Relaxed structures from a DFT study of N on Si's site near the interface of pseudomorphic Si0.75Ge0.25 on Si(001)

They can include metastable forms and reference structures, such as a clean host or a free molecule. Learned potentials proposed many of the starting structures, and made any amorphous part.

A periodic cell (Ge60NSi419, net moment 1 μB), relaxed in HSE06:
480
Lattice="12.174 12.174 0 -12.174 12.174 0 0 0 32.9198" pbc="T T T"
Si -0.618 1.852 0.68
Ge -1.851 5.477 0.693
Si 1.818 6.681 0.701
Si -6.717 7.924 0.694
Si 5.455 7.922 0.703
Ge -3.069 9.132 0.698
Ge 9.111 9.133 0.708
Ge 0.619 10.306 0.684
Si -7.915 11.559 0.705
Si 4.257 11.565 0.713
Si -4.276 12.762 0.676
Si 7.908 12.772 0.678
Si -0.619 14.027 0.683
Si -9.148 15.198 0.699
Si 3.03 15.206 0.699
Si -5.514 16.446 0.674
Si 6.668 16.463 0.675
Ge -1.841 17.644 0.707
Si 1.821 18.856 0.699
Ge 0.621 22.479 0.682
Si 2.397 4.845 2.05
Si -6.075 6.11 2.044
Si 6.094 6.1 2.042
Ge 0.006 0.025 2.08
Si -1.216 3.634 2.089
Si -2.432 7.309 2.109
Si 1.223 8.476 2.102
Si -7.326 9.735 2.08
Si 4.847 9.737 2.083
Si -3.716 10.973 2.08
Si 8.463 10.979 2.082
Ge 0.006 12.199 2.082
Si -8.522 13.384 2.072
Si 3.651 13.392 2.075
Ge -4.874 14.61 2.074
Ge 7.304 14.619 2.072
Si -1.211 15.804 2.1
Si 2.399 17.023 2.052
Si -2.43 19.481 2.114
Si 1.224 20.65 2.102
Si 0.593 4.275 3.45
Ge 4.239 5.493 3.432
Si -4.27 6.71 3.429
Ge 4.243 17.67 3.432
Si -4.272 18.878 3.427
Si -3.015 3.029 3.47
Si -0.601 7.892 3.47
Si 3.032 9.135 3.463
Si -5.514 10.349 3.458
Si 6.663 10.352 3.457
Ge -1.878 11.567 3.491
Ge 10.299 11.568 3.493
Si -10.315 12.783 3.462
Si 1.859 12.785 3.464
Si -6.713 13.965 3.457
Si 5.464 13.97 3.455
Si -3.018 15.199 3.471
Si 0.598 16.448 3.455
Si -0.598 20.065 3.472
Si 3.033 21.308 3.462
Ge -3.644 4.88 4.849
Si 3.605 7.318 4.837
Si -4.884 8.514 4.786
Si 7.29 8.513 4.782
Si -1.205 9.708 4.824
Si -9.71 10.974 4.821
Si 2.464 10.976 4.822
Si -6.091 12.174 4.837
Si 6.085 12.177 4.835
Ge -3.645 17.051 4.85
Si 3.607 19.492 4.838
Si -1.204 21.881 4.825
Ge 1.204 2.436 4.864
Si 0 6.077 4.852
Si -2.459 13.417 4.892
Si 9.716 13.42 4.892
Ge 1.206 14.609 4.869
Ge -7.31 15.797 4.874
Ge 4.867 15.8 4.875
Si 0.002 18.25 4.854
Si 1.818 6.682 6.223
Ge -6.697 7.882 6.206
Ge 5.476 7.883 6.203
Ge -3.042 9.077 6.202
Ge 0.617 10.369 6.222
Si -7.916 11.617 6.201
Si 4.259 11.618 6.2
Si -4.292 12.815 6.223
Si 7.883 12.816 6.222
Si 1.82 18.855 6.225
Ge -3.043 21.25 6.199
Ge 0.617 22.542 6.222
Si -0.644 1.827 6.272
Si 3.025 3.05 6.285
Si -1.792 5.464 6.252
Si -0.644 13.999 6.272
Si 3.028 15.223 6.287
Si -5.469 16.425 6.263
Si 6.707 16.427 6.264
Si -1.792 17.636 6.252
Si -0.002 0.03 7.645
Si -1.216 3.652 7.642
Si 2.428 4.879 7.625
Si -2.452 7.246 7.621
Si 1.208 8.499 7.583
Ge -7.292 9.787 7.601
Ge 4.882 9.788 7.6
Ge -3.633 10.977 7.614
Ge 8.539 10.976 7.613
Si 0 12.204 7.646
Si -8.519 13.4 7.621
Si 3.657 13.4 7.622
Si -4.871 14.614 7.622
Si 7.304 14.614 7.623
Si -1.215 15.825 7.643
Si 2.43 17.052 7.627
Si -6.094 18.225 7.626
Si 6.081 18.225 7.629
Si -2.452 19.42 7.619
Si 1.208 20.672 7.583
Si 0.615 4.267 9.005
Si 4.263 5.445 8.992
Si -4.268 6.648 8.981
Ge -0.618 7.916 9.008
Ge 3.006 9.145 9.005
Si -5.461 10.357 9.006
Si 6.712 10.357 9.006
Si -1.796 11.577 9.029
Si 10.377 11.577 9.028
Si -10.34 12.806 8.993
Si 1.836 12.806 8.994
Si -6.697 14.031 8.983
Si 5.478 14.03 8.985
Si -3.048 15.205 9
Si 9.126 15.205 9.001
Si 0.617 16.44 9.007
Si 4.263 17.617 8.994
Si -4.27 18.822 8.977
Ge -0.618 20.09 9.006
Ge 3.006 21.318 9.004
Si 1.257 2.456 10.363
Si -3.686 4.843 10.361
Si 0.031 6.076 10.39
Ge 3.663 7.269 10.416
Ge -4.852 8.506 10.385
Ge 7.319 8.504 10.382
Si -1.216 9.765 10.418
Si -9.796 10.989 10.378
Si 2.379 10.99 10.381
Ge -6.052 12.205 10.382
Ge 6.121 12.204 10.385
Si -2.437 13.389 10.373
Si 9.733 13.388 10.374
Si 1.262 14.629 10.367
Si -7.303 15.821 10.387
Si 4.871 15.819 10.39
Si -3.685 17.019 10.357
Si 0.031 18.251 10.39
Ge 3.664 19.443 10.414
Si -1.218 21.938 10.417
Ge -1.849 5.509 11.743
Ge -1.851 17.686 11.74
Ge -0.58 1.798 11.753
Si 3.049 3.057 11.764
Si 1.813 6.672 11.802
Si -6.669 7.873 11.803
Si 5.505 7.873 11.806
Si -3.029 9.168 11.791
Si 9.141 9.165 11.786
Si 0.613 10.345 11.778
Ge -7.949 11.581 11.768
Ge 4.224 11.581 11.774
Si -4.215 12.808 11.795
Si 7.956 12.805 11.799
Ge -0.577 13.973 11.753
Si 3.053 15.229 11.772
Si -5.481 16.435 11.759
Si 6.692 16.43 11.762
Si 1.814 18.847 11.801
Si 0.611 22.518 11.776
Si -2.468 7.341 13.148
Si 1.248 8.527 13.132
Si -4.841 14.635 13.133
Si 7.328 14.63 13.141
Si -2.471 19.517 13.148
Si 1.247 20.701 13.131
Ge -1.213 3.659 13.19
Si 2.454 4.864 13.159
Ge -7.285 9.715 13.19
Ge 4.888 9.715 13.196
Si -3.63 10.983 13.167
Si 8.536 10.974 13.164
Si 0.021 12.138 13.174
Si -8.558 13.419 13.154
Si 3.623 13.417 13.168
Ge -1.209 15.839 13.184
Si 2.457 17.04 13.159
Si -6.07 18.237 13.171
Si 6.104 18.236 13.167
Si 0.016 24.309 13.172
Si 0.657 4.255 14.536
Si 4.27 5.479 14.538
Si -4.258 6.702 14.534
Ge -0.61 7.951 14.52
Si -1.806 11.572 14.538
Si 10.36 11.558 14.53
Si -10.339 12.747 14.526
Si 1.836 12.752 14.535
Ge -6.688 14.011 14.529
Si -3.072 15.257 14.549
Si 0.658 16.437 14.534
Si 4.274 17.652 14.538
Si -4.258 18.883 14.54
Ge -0.612 20.125 14.519
Si 3.025 9.107 14.565
Si -5.43 10.364 14.558
Si 6.742 10.362 14.566
Ge 5.491 14.003 14.554
Si 9.097 15.247 14.556
Si 3.028 21.28 14.56
Ge 1.238 2.412 15.935
Si -3.656 4.892 15.922
Ge 0.03 6.074 15.938
Si 3.666 7.295 15.918
Si -4.843 8.526 15.905
Si 7.325 8.53 15.918
Si -1.214 9.781 15.934
Si -9.731 10.944 15.908
Si 2.444 10.945 15.914
Si -6.073 12.162 15.925
Ge -2.433 13.42 15.937
Ge 9.726 13.394 15.93
Ge 1.242 14.6 15.936
Si -7.294 15.857 15.933
Si 4.881 15.861 15.942
Si -3.649 17.071 15.919
Ge 0.031 18.253 15.94
Si 3.671 19.47 15.914
Si -1.218 21.95 15.937
Si 6.111 12.148 15.956
Si -0.608 1.819 17.335
Si -1.837 5.462 17.302
Si 1.874 6.703 17.321
Si -6.67 7.918 17.263
Si 5.492 7.924 17.275
Si -3.029 9.133 17.283
Si 0.619 10.37 17.291
Si -7.904 11.562 17.269
Si 4.263 11.56 17.287
Si -4.28 12.78 17.311
Si -9.088 15.223 17.316
Si 3.083 15.24 17.323
Si -5.466 16.458 17.283
Si 6.706 16.451 17.3
Si -1.836 17.65 17.31
Si 1.877 18.884 17.318
Si -3.032 21.309 17.296
Si 0.621 22.532 17.286
Si 7.911 12.755 17.352
Si -0.596 14.041 17.357
Si 6.096 6.103 18.649
Si -2.417 7.306 18.644
Si -7.275 9.744 18.621
Si -4.857 14.63 18.646
Si -1.217 3.65 18.672
Si 2.453 4.866 18.674
Si -6.078 6.106 18.657
Si 1.235 8.538 18.653
Si 4.882 9.741 18.65
Si 8.568 10.931 18.713
Si -3.639 10.956 18.651
Si -12.159 12.161 18.676
Si 0.014 12.19 18.669
Si -8.497 13.378 18.657
Si 3.672 13.394 18.656
Si 7.309 14.615 18.665
Si -1.191 15.881 18.719
Si 2.453 17.061 18.684
Si -2.426 19.486 18.655
Si 1.241 20.712 18.654
Si 0.617 4.252 20.023
Si 4.278 5.489 20.021
Si -4.238 6.694 20.006
Si -0.593 7.911 20.008
Si -9.088 9.148 19.987
Si 3.055 9.149 20.018
Si -5.461 10.347 20.003
Si 6.703 10.347 20.026
Si -1.815 11.568 20.015
Si -10.33 12.769 20.023
Si 1.839 12.813 20.022
Si -6.675 14.011 20.009
Si 5.482 14.011 20.029
Si -3.037 15.23 20.025
Si 9.142 15.197 20.029
Si 4.271 17.676 20.034
Si -4.254 18.883 20.015
Si -0.594 20.092 20.007
Si 10.421 11.512 20.096
Si 0.643 16.526 20.098
Si 1.228 2.416 21.377
Si -3.642 4.86 21.372
Si 0.01 6.083 21.373
Si 3.66 7.318 21.375
Si -4.838 8.521 21.358
Si 7.318 8.527 21.384
Si -1.203 9.739 21.368
Si -9.701 10.938 21.378
Si 2.444 10.98 21.376
Si -6.053 12.185 21.354
Si 6.094 12.181 21.38
Si -2.423 13.398 21.373
Si 9.76 13.364 21.387
Si 1.225 14.646 21.384
Si -7.291 15.832 21.374
Si 4.869 15.846 21.383
Si -3.641 17.06 21.378
Si 3.667 19.52 21.38
Si 0.056 18.394 21.486
Si -1.098 21.842 21.485
Si -0.565 1.715 22.741
Si -1.806 5.435 22.731
Si 1.832 6.7 22.732
Si -6.66 7.924 22.708
Si 5.48 7.933 22.74
Si -3.022 9.117 22.727
Si 0.616 10.357 22.729
Si -7.874 11.579 22.705
Si 4.253 11.616 22.739
Si -4.244 12.783 22.729
Si 7.923 12.773 22.739
Si -0.602 14.016 22.733
Si -9.122 15.218 22.728
Si 3.013 15.337 22.744
Si -5.47 16.446 22.737
Si 6.704 16.437 22.734
Si -1.815 17.677 22.742
Si -3.022 21.295 22.747
Si 1.853 19.247 22.873
Si 0.855 22.241 22.871
N 1.669 20.849 23.753
Si -1.197 3.581 24.083
Si 2.426 4.865 24.086
Si -6.087 6.094 24.081
Si 6.061 6.09 24.095
Si -2.424 7.276 24.083
Si 1.217 8.527 24.088
Si -7.312 9.737 24.051
Si 4.861 9.769 24.09
Si -3.657 10.943 24.082
Si 8.529 10.948 24.098
Si -0.007 12.181 24.088
Si -8.517 13.385 24.078
Si 3.627 13.465 24.087
Si -4.867 14.609 24.087
Si 7.306 14.604 24.088
Si -1.218 15.841 24.092
Si 2.391 17.22 24.098
Si -2.483 19.463 24.109
Si 0.069 24.185 24.097
Si 2.851 21.243 25.102
Si 0.603 4.25 25.444
Si 4.242 5.473 25.45
Si -4.26 6.689 25.44
Si -0.61 7.909 25.445
Si 3.04 9.14 25.447
Si -5.496 10.338 25.435
Si -1.836 11.564 25.446
Si -10.347 12.781 25.442
Si 1.817 12.8 25.445
Si -6.698 13.997 25.44
Si 5.471 14.008 25.444
Si -3.046 15.219 25.449
Si 9.134 15.202 25.445
Si 0.603 16.466 25.448
Si 4.259 17.656 25.442
Si 6.691 10.35 25.451
Si 10.361 11.543 25.451
Si -4.299 18.858 25.468
Si -0.762 20.038 25.559
Si -9.802 10.86 26.668
Si 3.541 19.521 26.666
Si 1.21 2.429 26.803
Si -3.658 4.859 26.798
Si -0.009 6.079 26.802
Si 3.638 7.306 26.802
Si -4.887 8.516 26.79
Si 7.283 8.521 26.814
Si -1.23 9.735 26.802
Si 2.426 10.967 26.801
Si -6.106 12.16 26.791
Si 6.075 12.177 26.803
Si -2.448 13.388 26.807
Si 9.742 13.378 26.803
Si 1.208 14.627 26.8
Si -7.316 15.818 26.802
Si 4.86 15.828 26.8
Si -3.675 17.031 26.815
Si -0.041 18.24 26.843
Si -1.261 21.91 26.842
Si -6.777 7.932 28.072
Si -7.968 11.498 28.08
Si 1.809 18.878 28.139
Si 0.599 22.51 28.14
Si -0.614 1.824 28.166
Si 3.034 3.032 28.159
Si -1.838 5.471 28.161
Si 1.816 6.692 28.161
Si 5.46 7.907 28.166
Si -3.063 9.129 28.158
Si 9.091 9.129 28.193
Si 0.599 10.348 28.159
Si 4.249 11.568 28.166
Si -4.284 12.774 28.159
Si 7.903 12.78 28.16
Si -0.619 14.007 28.163
Si 3.036 15.222 28.162
Si -5.5 16.421 28.171
Si 6.682 16.434 28.156
Si -1.865 17.632 28.193
Si -1.227 3.65 29.529
Si 2.428 4.864 29.518
Si 6.065 6.078 29.524
Si -2.457 7.299 29.511
Si 1.208 8.521 29.519
Si -7.326 9.726 29.487
Si 4.856 9.735 29.52
Si -3.666 10.955 29.521
Si 8.495 10.964 29.54
Si -0.005 12.176 29.517
Si -8.551 13.344 29.475
Si 3.642 13.396 29.526
Si -4.894 14.591 29.526
Si 7.29 14.607 29.52
Si -1.24 15.812 29.547
Si 2.424 17.055 29.507
Si 6.028 18.279 29.465
Si -2.461 19.47 29.533
Si 1.208 20.695 29.512
Si -0.001 24.338 29.508
Si -4.313 6.704 30.84
Si 0.606 4.261 30.882
Si 4.242 5.472 30.892
Si -0.626 7.905 30.866
Si 3.039 9.122 30.883
Si -5.505 10.342 30.861
Si 6.669 10.35 30.893
Si -1.834 11.571 30.874
Si 10.343 11.569 30.872
Si -10.357 12.772 30.876
Si 1.818 12.782 30.885
Si -6.731 13.967 30.865
Si 5.466 14.001 30.892
Si -3.072 15.197 30.895
Si 9.113 15.213 30.881
Si 0.605 16.44 30.878
Si 4.242 17.657 30.878
Si -4.29 18.864 30.887
Si -0.621 20.08 30.868
Si 3.041 21.294 30.87
Si 1.212 2.43 32.239
Si -3.706 4.875 32.207
Si 0.008 6.096 32.233
Si -4.919 8.513 32.22
Si 7.259 8.513 32.24
Si -1.232 9.733 32.209
Si -9.709 10.954 32.226
Si 2.464 10.959 32.233
Si -6.104 12.159 32.24
Si 9.735 13.39 32.246
Si 1.211 14.613 32.243
Si -7.336 15.804 32.238
Si 4.846 15.831 32.247
Si -3.695 17.031 32.234
Si 0.009 18.27 32.236
Si -1.231 21.907 32.21
Si 3.638 7.299 32.259
Si 6.071 12.174 32.257
Si -2.444 13.382 32.257
Si 3.638 19.477 32.252

A periodic cell (Ge60NSi419, charge -1), relaxed in HSE06:
480
Lattice="12.174 12.174 0 -12.174 12.174 0 0 0 32.9198" pbc="T T T"
Si -0.622 1.85 0.677
Si 3.022 3.021 0.697
Ge -1.856 5.475 0.691
Si 1.814 6.679 0.7
Si -6.722 7.923 0.69
Si 5.451 7.921 0.702
Ge -3.073 9.13 0.696
Ge 9.108 9.131 0.704
Ge 0.615 10.305 0.683
Si -7.921 11.556 0.702
Si 4.252 11.566 0.713
Si -4.281 12.759 0.676
Si 7.904 12.77 0.675
Si -0.623 14.027 0.681
Si 3.026 15.205 0.697
Si -5.518 16.444 0.673
Si 6.663 16.462 0.672
Ge -1.844 17.644 0.704
Si 1.816 18.855 0.695
Ge 0.616 22.477 0.677
Si 2.394 4.843 2.048
Si -6.079 6.109 2.042
Si 6.091 6.098 2.041
Si 2.396 17.023 2.05
Ge 0.004 0.023 2.077
Si -1.22 3.633 2.087
Si -2.436 7.308 2.107
Si 1.22 8.475 2.102
Si -7.33 9.733 2.078
Si 4.844 9.736 2.083
Si -3.72 10.971 2.08
Si 8.461 10.977 2.079
Ge 0.003 12.199 2.08
Si -8.525 13.382 2.07
Si 3.647 13.392 2.075
Ge -4.877 14.608 2.073
Ge 7.3 14.619 2.069
Si -1.215 15.804 2.098
Si -2.433 19.48 2.112
Si 1.221 20.649 2.099
Si 0.589 4.274 3.448
Ge 4.236 5.491 3.431
Si -4.273 6.709 3.428
Ge 4.24 17.669 3.43
Si -4.275 18.877 3.426
Si -3.019 3.028 3.468
Si -0.604 7.891 3.469
Si 3.029 9.134 3.463
Si -5.517 10.347 3.457
Si 6.66 10.351 3.455
Ge -1.881 11.566 3.49
Ge 10.297 11.567 3.491
Si -10.318 12.781 3.461
Si 1.855 12.785 3.464
Si -6.716 13.964 3.456
Si 5.461 13.97 3.454
Si -3.02 15.198 3.469
Si 0.595 16.448 3.454
Si -0.601 20.064 3.47
Si 3.03 21.307 3.46
Ge -3.646 4.879 4.848
Si 3.603 7.317 4.836
Si -4.886 8.513 4.786
Si 7.288 8.512 4.781
Si -1.206 9.707 4.823
Si -9.712 10.973 4.82
Si 2.462 10.975 4.821
Si -6.092 12.173 4.836
Si 6.083 12.177 4.834
Ge -3.647 17.05 4.849
Si 3.605 19.492 4.837
Si -1.205 21.881 4.823
Ge 1.202 2.435 4.863
Si -0.002 6.076 4.851
Si -2.461 13.417 4.892
Si 9.714 13.419 4.89
Ge 1.203 14.61 4.869
Ge -7.311 15.796 4.873
Ge 4.865 15.8 4.874
Si 0 18.25 4.853
Si 1.817 6.681 6.223
Ge -6.699 7.881 6.205
Ge 5.475 7.882 6.202
Ge -3.044 9.077 6.201
Ge 0.615 10.368 6.222
Si -7.918 11.616 6.2
Si 4.258 11.618 6.199
Si -4.293 12.815 6.222
Si 7.882 12.816 6.221
Si 1.818 18.854 6.224
Ge -3.044 21.25 6.198
Ge 0.616 22.542 6.222
Si -0.646 1.826 6.27
Si 3.023 3.049 6.284
Si -1.794 5.463 6.251
Si -0.646 13.999 6.272
Si 3.027 15.223 6.286
Si -5.471 16.424 6.262
Si 6.705 16.426 6.264
Si -1.793 17.636 6.251
Si -0.002 0.03 7.645
Si -1.216 3.651 7.641
Si 2.428 4.878 7.625
Si -2.452 7.246 7.621
Si 1.208 8.498 7.583
Ge -7.292 9.787 7.601
Ge 4.881 9.787 7.599
Ge -3.633 10.977 7.614
Ge 8.539 10.976 7.612
Si 0 12.204 7.646
Si -8.519 13.4 7.621
Si 3.657 13.4 7.622
Si -4.871 14.614 7.622
Si 7.303 14.614 7.622
Si -1.215 15.825 7.643
Si 2.43 17.052 7.627
Si -6.095 18.225 7.626
Si 6.081 18.225 7.63
Si -2.452 19.42 7.619
Si 1.208 20.672 7.582
Si 0.615 4.267 9.004
Si 4.263 5.445 8.992
Si -4.268 6.648 8.981
Ge -0.618 7.916 9.008
Ge 3.006 9.145 9.006
Si -5.461 10.357 9.006
Si 6.712 10.357 9.005
Si -1.795 11.577 9.029
Si 10.377 11.577 9.028
Si -10.34 12.806 8.993
Si 1.836 12.806 8.994
Si -6.697 14.031 8.983
Si 5.478 14.03 8.985
Si -3.048 15.205 9
Si 9.126 15.204 9.001
Si 0.617 16.44 9.007
Si 4.263 17.617 8.995
Si -4.269 18.822 8.976
Ge -0.618 20.09 9.006
Ge 3.006 21.318 9.005
Si 1.258 2.456 10.363
Si -3.684 4.843 10.361
Si 0.032 6.076 10.391
Ge 3.665 7.269 10.416
Ge -4.85 8.507 10.386
Ge 7.32 8.505 10.382
Si -1.214 9.766 10.419
Si -9.795 10.99 10.378
Si 2.381 10.991 10.381
Ge -6.05 12.206 10.383
Ge 6.122 12.204 10.385
Si -2.436 13.39 10.373
Si 9.735 13.388 10.374
Si 1.263 14.629 10.367
Si -7.302 15.822 10.387
Si 4.872 15.819 10.39
Si -3.684 17.02 10.358
Si 0.033 18.252 10.39
Ge 3.665 19.443 10.415
Si -1.217 21.939 10.417
Ge -1.847 5.509 11.743
Ge -1.849 17.687 11.742
Ge -0.578 1.797 11.753
Si 3.051 3.058 11.765
Si 1.815 6.673 11.803
Si -6.667 7.874 11.804
Si 5.507 7.875 11.806
Si -3.027 9.169 11.792
Si 9.143 9.165 11.787
Si 0.614 10.346 11.779
Ge -7.948 11.581 11.769
Ge 4.226 11.582 11.775
Si -4.213 12.809 11.796
Si 7.958 12.805 11.799
Ge -0.575 13.974 11.754
Si 3.055 15.229 11.773
Si -5.479 16.436 11.76
Si 6.694 16.43 11.763
Si 1.816 18.848 11.803
Si 0.613 22.518 11.777
Si -2.465 7.342 13.148
Si 1.25 8.528 13.133
Si -4.838 14.637 13.134
Si 7.33 14.63 13.141
Si -2.468 19.518 13.149
Si 1.25 20.702 13.133
Ge -1.209 3.659 13.189
Si 2.457 4.865 13.16
Ge -7.282 9.717 13.192
Ge 4.89 9.716 13.198
Si -3.627 10.984 13.168
Si 8.539 10.975 13.165
Si 0.024 12.139 13.176
Si -8.555 13.42 13.155
Si 3.625 13.418 13.169
Ge -1.206 15.84 13.186
Si 2.459 17.041 13.161
Si -6.067 18.24 13.171
Si 6.106 18.237 13.168
Si 0.018 24.309 13.173
Si 0.66 4.255 14.537
Si 4.274 5.482 14.537
Si -4.253 6.703 14.534
Ge -0.607 7.952 14.522
Si -1.803 11.575 14.54
Si 10.363 11.558 14.532
Si -10.336 12.748 14.527
Si 1.839 12.753 14.537
Ge -6.685 14.013 14.53
Si 0.661 16.438 14.537
Si 4.277 17.653 14.539
Si -4.255 18.885 14.542
Ge -0.609 20.125 14.522
Si -3.073 3.072 14.555
Si 3.028 9.108 14.567
Si -5.425 10.366 14.558
Si 6.745 10.363 14.569
Ge 5.494 14.003 14.557
Si -3.07 15.259 14.551
Si 3.031 21.281 14.562
Ge 1.241 2.413 15.937
Si -3.65 4.891 15.92
Ge 0.035 6.074 15.939
Si 3.67 7.297 15.92
Si -4.838 8.528 15.904
Si 7.329 8.531 15.922
Si -1.21 9.783 15.936
Si -9.727 10.945 15.91
Si 2.448 10.947 15.917
Si -6.067 12.165 15.926
Ge -2.429 13.423 15.939
Ge 9.728 13.394 15.932
Ge 1.245 14.602 15.939
Si -7.289 15.861 15.932
Si 4.884 15.862 15.944
Si -3.644 17.074 15.922
Ge 0.034 18.255 15.944
Si 3.675 19.471 15.916
Si -1.215 21.95 15.94
Si 6.114 12.149 15.96
Si -0.605 1.817 17.338
Si -1.832 5.462 17.303
Si 1.878 6.704 17.324
Si -6.664 7.92 17.262
Si 5.496 7.925 17.279
Si -3.025 9.136 17.284
Si 0.623 10.372 17.294
Si -7.899 11.565 17.268
Si 4.267 11.56 17.292
Si -4.276 12.784 17.314
Si -9.082 15.228 17.313
Si 3.085 15.242 17.326
Si 6.715 16.449 17.297
Si -5.462 16.462 17.286
Si -1.833 17.653 17.315
Si 1.882 18.886 17.322
Si -3.028 21.309 17.301
Si 0.625 22.533 17.289
Si 7.915 12.753 17.357
Si -0.593 14.045 17.362
Si -2.412 7.307 18.644
Si -7.27 9.745 18.62
Si -1.214 3.649 18.674
Si 2.456 4.867 18.677
Si -6.067 6.105 18.651
Si 6.101 6.105 18.654
Si 1.239 8.54 18.656
Si 4.888 9.742 18.656
Si 8.573 10.931 18.72
Si -3.635 10.958 18.653
Si -12.156 12.16 18.682
Si 0.018 12.193 18.672
Si -8.489 13.386 18.651
Si 3.675 13.396 18.659
Si -4.851 14.635 18.651
Si 7.312 14.614 18.669
Si -1.186 15.885 18.725
Si 2.456 17.063 18.69
Si -2.421 19.488 18.664
Si 1.246 20.714 18.66
Si 0.619 4.252 20.027
Si 4.281 5.491 20.024
Si -4.232 6.694 20.006
Si -0.589 7.913 20.009
Si -9.079 9.151 19.988
Si 3.059 9.15 20.022
Si -5.457 10.349 20.004
Si 6.71 10.342 20.036
Si -1.812 11.572 20.018
Si -10.32 12.777 20.015
Si 1.842 12.818 20.026
Si -6.67 14.015 20.009
Si 5.486 14.011 20.034
Si -3.033 15.239 20.033
Si 9.146 15.195 20.033
Si 4.285 17.675 20.027
Si -4.251 18.884 20.023
Si -0.589 20.094 20.017
Si 10.428 11.504 20.107
Si 0.644 16.537 20.108
Si 1.229 2.414 21.379
Si -3.639 4.86 21.373
Si 0.012 6.083 21.375
Si 3.664 7.319 21.38
Si -4.832 8.522 21.358
Si 7.33 8.527 21.4
Si -1.198 9.741 21.369
Si -9.692 10.951 21.366
Si 2.448 10.983 21.378
Si -6.048 12.19 21.355
Si 6.098 12.18 21.384
Si -2.417 13.404 21.376
Si 9.763 13.36 21.391
Si 1.228 14.652 21.389
Si -7.288 15.833 21.378
Si 4.87 15.848 21.386
Si -3.631 17.068 21.393
Si 3.68 19.515 21.369
Si 0.059 18.402 21.506
Si -1.09 21.837 21.505
Si -0.561 1.704 22.747
Si -1.804 5.433 22.733
Si 1.834 6.7 22.734
Si -6.655 7.927 22.705
Si 5.484 7.931 22.745
Si -3.017 9.118 22.727
Si 0.62 10.361 22.732
Si -7.868 11.579 22.702
Si 4.256 11.617 22.744
Si -4.239 12.787 22.73
Si 7.927 12.767 22.746
Si -0.6 14.026 22.739
Si -9.121 15.216 22.73
Si -5.469 16.45 22.741
Si 6.706 16.437 22.736
Si 3.011 15.348 22.752
Si -1.821 17.707 22.769
Si -3.008 21.268 22.774
Si 1.876 19.258 22.861
Si 0.881 22.247 22.857
N 1.83 20.904 23.633
Si -1.199 3.575 24.083
Si 2.422 4.862 24.088
Si -6.088 6.095 24.08
Si 6.061 6.09 24.104
Si -2.424 7.275 24.084
Si 1.218 8.528 24.089
Si -7.293 9.743 24.051
Si 4.865 9.77 24.093
Si -3.646 10.948 24.081
Si 8.54 10.94 24.101
Si -0.002 12.188 24.088
Si -8.516 13.382 24.078
Si 3.627 13.47 24.087
Si -4.863 14.612 24.09
Si 7.306 14.601 24.089
Si -1.213 15.855 24.095
Si 2.38 17.234 24.101
Si 0.068 24.167 24.1
Si -2.436 19.479 24.188
Si 2.871 21.25 25.082
Si 0.599 4.245 25.444
Si 4.238 5.472 25.45
Si -4.26 6.687 25.44
Si -0.61 7.909 25.446
Si 3.041 9.142 25.448
Si -5.482 10.343 25.431
Si -1.829 11.569 25.447
Si -10.348 12.774 25.439
Si 1.817 12.81 25.449
Si -6.697 13.996 25.439
Si 5.471 14.008 25.446
Si 9.134 15.193 25.448
Si 4.254 17.661 25.441
Si -0.55 20.106 25.401
Si 6.698 10.346 25.454
Si 10.371 11.51 25.47
Si -3.043 15.227 25.45
Si 0.591 16.498 25.468
Si -4.294 18.86 25.463
Si -9.812 10.846 26.661
Si 3.524 19.526 26.658
Si 1.206 2.421 26.802
Si -3.66 4.854 26.796
Si -0.012 6.076 26.802
Si 3.636 7.305 26.803
Si -4.891 8.515 26.788
Si 7.284 8.514 26.819
Si -1.232 9.735 26.802
Si 2.424 10.971 26.801
Si -6.109 12.158 26.791
Si 6.075 12.174 26.802
Si -2.449 13.393 26.806
Si 9.743 13.361 26.799
Si 1.2 14.641 26.797
Si -7.319 15.816 26.802
Si 4.855 15.831 26.799
Si -3.678 17.037 26.82
Si -0.095 18.305 26.807
Si -1.264 21.824 26.805
Si -6.789 7.93 28.063
Si -7.978 11.492 28.072
Si 1.776 18.872 28.115
Si 0.569 22.495 28.116
Si -0.618 1.817 28.165
Si 3.03 3.028 28.157
Si -1.841 5.468 28.16
Si 1.813 6.69 28.161
Si 5.457 7.907 28.166
Si -3.066 9.127 28.157
Si 9.097 9.131 28.187
Si 0.598 10.349 28.159
Si 4.248 11.568 28.166
Si -4.286 12.774 28.157
Si 7.902 12.776 28.161
Si -0.622 14.011 28.165
Si 3.029 15.225 28.161
Si -5.502 16.42 28.171
Si 6.678 16.433 28.155
Si -1.859 17.633 28.188
Si -1.23 3.644 29.526
Si 2.424 4.86 29.517
Si 6.061 6.077 29.524
Si -2.461 7.296 29.51
Si 1.204 8.52 29.518
Si -7.331 9.724 29.482
Si 4.852 9.734 29.521
Si -3.669 10.954 29.519
Si 8.488 10.956 29.538
Si -0.008 12.178 29.515
Si -8.556 13.338 29.471
Si 3.638 13.398 29.523
Si -4.898 14.59 29.527
Si 7.286 14.604 29.517
Si -1.25 15.815 29.546
Si 2.411 17.064 29.497
Si 6.021 18.28 29.461
Si -2.47 19.468 29.528
Si 1.203 20.693 29.496
Si -0.006 24.322 29.497
Si -4.318 6.702 30.837
Si 0.603 4.257 30.88
Si 4.239 5.47 30.89
Si -0.63 7.903 30.864
Si 3.035 9.121 30.883
Si -5.511 10.34 30.857
Si 6.664 10.351 30.894
Si -1.837 11.571 30.873
Si 10.337 11.567 30.867
Si -10.366 12.765 30.868
Si 1.815 12.783 30.884
Si -6.737 13.964 30.862
Si 5.462 14 30.891
Si -3.075 15.194 30.896
Si 9.109 15.21 30.879
Si 0.599 16.439 30.873
Si 4.231 17.656 30.87
Si -4.293 18.864 30.886
Si -0.625 20.078 30.858
Si 3.032 21.291 30.862
Si 1.208 2.424 32.234
Si -3.711 4.873 32.204
Si 0.005 6.093 32.231
Si -4.923 8.512 32.218
Si 7.254 8.511 32.239
Si -1.236 9.732 32.207
Si -9.713 10.95 32.221
Si 2.459 10.959 32.232
Si -6.109 12.156 32.239
Si 9.731 13.387 32.243
Si 1.206 14.615 32.24
Si -7.34 15.801 32.236
Si 4.84 15.833 32.242
Si -3.7 17.03 32.233
Si 0.005 18.271 32.23
Si 3.633 19.477 32.247
Si -1.234 21.904 32.204
Si 3.634 7.297 32.258
Si 6.065 12.173 32.258
Si -2.45 13.379 32.258
